cubic Nb<sub>3</sub>Sn, (001)-plane biaxial strain: +1.5% by DFT-LDA → density of states within about 0.2 eV of the Fermi level 1.310 states/eV per atom
fcc Al, at a pressure of 20 GPa by r2SCAN meta-GGA → phonon-limited resistivity at 300 K 1.0 μΩ cm; vs measured: Al (fcc, Fm-3m) at ambient pressure: resistivity 2.7 μΩ cm (298 K)